First-principles data

At the PET-MAD-S 1.6+D3(BJ) (machine-learned potential) level, ordered WSe$_{1.5}$Te$_{0.5}$ (No. 11) shows an incompressibility of 42 GPa. At the PET-OMAD-S (machine-learned potential) level, ordered Hf$_{0.5}$Zr$_{0.5}$N (No. 123) shows an incompressibility of 255 GPa. At the GGA-PBEsol level, zinc silicon nitride (ZnSiN$_2$) (No. 160) shows an incompressibility of 187 GPa. At the MACE-MPA-0 (machine-learned potential) level, ZnInAl$_3$ (No. 2) shows an incompressibility of 54 GPa. At the PET-OMat-S (machine-learned potential) level, Cu$_3$Sn$_2$Bi (No. 164) shows an incompressibility of 67 GPa. At the PET-OMat-S (machine-learned potential) level, HfTaB$_4$ (No. 71) shows an incompressibility of 268 GPa. According to SevenNet-0 (machine-learned potential), RbSrAu$_{10}$ (No. 191) has an incompressibility of 77 GPa. At the GGA-PBE level, ordered Ga$_{0.8}$Al$_{0.2}$P (No. 82) shows an incompressibility of 78 GPa. According to PET-OMat-S (machine-learned potential), MgZn$_3$Ge$_2$Si$_2$N$_8$ (No. 1) has an incompressibility of 171 GPa. According to r²SCAN, ordered AgBr$_{0.75}$Cl$_{0.25}$ (No. 215) has an incompressibility of 33 GPa. According to GGA-PBE, ScIn$_2$Al$_3$N$_6$ (No. 8) has an incompressibility of 156 GPa. According to PBEsol+D3(BJ), SrBiSbO$_6$ (No. 149) has an incompressibility of 88 GPa.